Calculated properties

Crystal & Theory & Remark & Result \\
\hline
P-6m2 TaN(10-10) on Ia-3 In2O3(110) & r2SCAN+rVV10 with HSE06 band edges & this method failed a lab check: a barrier's change between two metals on one substrate & ΦBn -0.49 eV; ΦBp 3.10 eV \\
fcc platinum (100) on top of trigonal neodymium oxysulfide (01-11) & r2SCAN+rVV10 with HSE06 band edges & this method failed a lab check: a barrier's change between two metals on one substrate; 4f levels left out & ΦBn 1.84 eV; ΦBp 2.05 eV \\
ruthenium (0001) in contact with dimolybdenum nitride (100) & r2SCAN+rVV10 & - & interfacial spacing d 2.18 Å \\
α-Mg3Sb2 (0001) deposited on tetragonal barium ditelluride (101) & r2SCAN+rVV10 with HSE06 band edges & - & valence-band edge of the film above that of the substrate 0.15 eV; conduction-band edge of the film above that of the substrate -0.41 eV \\